Mo substituting for Ti at the (131) twin boundary in C54 TiSi2, 1.37 solute atoms per nm², with a the shortest axis and c the longest | DFT (r2SCAN) (remark: not checked against measurements; the solute's site lies off the boundary plane) | lowest segregation energy relative to the same kind of site in bulk TiSi2 (negative if bound): 0.07 eV